When CrV(P2O7)2 (space group P1, #1) is calculated with r2SCAN+U, the free path beyond which half of the heat is carried at 600 K by the Boltzmann equation in r2SCAN+U is 7.5 nm and the share of the heat-carrying phonons' scattering that is by four-phonon collisions at 600 K by the Boltzmann equation in r2SCAN+U is 34.0 %.
When MgVO3 (space group Cmcm, #63) is calculated with r2SCAN+U, the free path beyond which half of the heat is carried at 600 K by the Boltzmann equation in r2SCAN+U is 18.7 nm and the share of the heat-carrying phonons' scattering that is by four-phonon collisions at 600 K by the Boltzmann equation in r2SCAN+U is 31.8 %.